SnSi (Pmma) (-1% biaxial strain in the (010) plane) was studied in DFT (PBEsol), where its DOS within ~0.2 eV of E<sub>F</sub> equals 0.139 states/eV per atom, its E<sub>strain</sub> equals 1.507 meV atom⁻¹ and its average in-plane stress (σ<sub>xx</sub> + σ<sub>yy</sub>)/2 (tensile > 0) equals -0.912 GPa.
A sheet of molybdenum diselenide (ε<sub>yy</sub> = +2.4%, other strain components zero, y in-plane and ⊥ shortest lattice vector) was studied in DFT (PBE), where its direction-averaged hole mass m<sub>h</sub> (harmonic mean) equals 0.616 m_e, its E<sub>strain</sub> equals 5.998 meV atom⁻¹ and its uniaxial membrane stress (negative in compression) equals 2.362 N/m.
Within MACE-MPA-0 (machine-learned potential), sodium plumbite (C2/c) is found to have a formation enthalpy of -1.30 eV atom⁻¹.
Within DFT (PBEsol), LaGdB12 (Fm-3m) is found to have a cell length a of 8.221 Å, a density of 5.091 g/cm³, an average distance from each atom to its closest neighbor of 1.836 Å, a minimum first-shell coordination distance d<sub>min</sub> of B of 1.638 Å and a distance from boron to the furthest atom in its first coordination sphere of 1.748 Å.